DFT results

amorphous InGaZnO₄ quenched at 3 K/ps, O atom (bonded to 3 In; 3.68 Å from the defect) at an O vacancy (charge 0; the missing O was bonded to 1 In, 1 Ga and 1 Zn; nearest metals Ga at 1.5 Å, Zn at 1.8 Å, In at 1.8 Å, In at 3.4 Å and Zn at 3.4 Å) by LAK on r²SCAN geometries (remark: such values missed their lab check; a learned potential made the glass) => C_Q(¹⁷O) 3.75 MHz